Task: estimate the DFT-HSE06 result for Ni on the In site (NiIn) in ordered In0.25Al0.75As (space group P-43m) (ordered alloy) (remark: this method missed its lab check on levels).
Answer: full width at half maximum of the emission band at room temperature for hole capture at charge -2 0.22 eV

Task: estimate the DD-RSH-CAM result for Se on the N site (SeN) in ordered Ga0.125Al0.875N (space group Cm) (ordered alloy, site 4b, coordination 3 Al + 1 Ga, mean host bond length 1.90 Å) (remark: a lower state may be missing; this method missed its lab check on levels).
Answer: full width at half maximum of the emission band at room temperature for hole capture at charge 0 0.75 eV

Task: estimate the DFT-HSE06 result for Ba on Sn's site in Zn2SnO4 (space group P4122).
Answer: full width at half maximum of the emission band at room temperature for hole capture at charge -2 0.51 eV

Q: What does DFT-HSE06 give for interstitial Cr (Cr(i)) in ordered Hf0.5Zr0.5O2 (space group P-1) (ordered alloy) (remark: a lower state may be missing; this method missed its lab check on levels)?
A: The photoluminescence linewidth at room temperature for recombination of a conduction-band electron with the defect in charge state +3 is 0.78 eV.